| Crystal | Space group | Case | Functional | Remark | Result |
|---|---|---|---|---|---|
| Nb3VGa2C2 | P3m1 | - | DFT-HSE06 | - | electronic DOS in a window of about ±0.2 eV centered on the Fermi energy 0.385 states/eV per atom |
| monoclinic Sn4Pd2La3 | C2/m | - | DFT-r2SCAN | - | electronic DOS in a window of about ±0.2 eV centered on the Fermi energy 0.503 states/eV per atom |
| cubic cadmium oxide | Fm-3m | - | SOGGA | - | electronic DOS in a window of about ±0.2 eV centered on the Fermi energy 0.248 states/eV per atom; mean carrier speed at the Fermi energy 2.303 10⁵ m/s |
| FePt2 | P-62m | (10-10) surface, 12.7 Å film | DFT-r2SCAN | - | electronic DOS in a window of about ±0.2 eV centered on the Fermi energy 0.646 states/eV per atom; near-EF spin polarization -54.56 %; largest local magnetic moment (spin contribution) 3.470 μB |
| RhNi | I41/amd | (100) surface, 7.2 Å film | DFT-r2SCAN | doubtful: a missing or small moment may come from starting with too little spin, or none | electronic DOS in a window of about ±0.2 eV centered on the Fermi energy 1.760 states/eV per atom |
| monoclinic TiHf2C2 | C2/m | (001)-oriented surface, 11.7 Å thick film | DFT-HSE06 | - | electronic DOS in a window of about ±0.2 eV centered on the Fermi energy 0.301 states/eV per atom |
| RhPt2Sn4 | R-3m | (10-11) surface, 7.2 Å film | mBEEF | - | electronic DOS in a window of about ±0.2 eV centered on the Fermi energy 0.459 states/eV per atom |
| V3Mo2Ru | Cmmm | (010) surface, 12.8 Å film | DFT-r2SCAN | - | electronic DOS in a window of about ±0.2 eV centered on the Fermi energy 0.730 states/eV per atom |
| monoclinic Mo3Ta2S10 | Cm | 2D slab, 1L nanosheet | rev-vdW-DF2 | - | electronic DOS in a window of about ±0.2 eV centered on the Fermi energy 0.317 states/eV per atom |
| BaSrIn | F-43m | (110) surface, 11.5 Å film | HSE03 | - | electronic DOS in a window of about ±0.2 eV centered on the Fermi energy 1.418 states/eV per atom |
| YPdBC | - | (100) film, about 9 Å thick (on the ordered crystal's own axes), with Cu for the outermost Pd | OFR2 | - | electronic DOS in a window of about ±0.2 eV centered on the Fermi energy 0.317 states/eV per atom |
| Co2AsTe2 | P63/mmc | sheet, 1 layer | r2SCAN+rVV10 | - | electronic DOS in a window of about ±0.2 eV centered on the Fermi energy 0.445 states/eV per atom |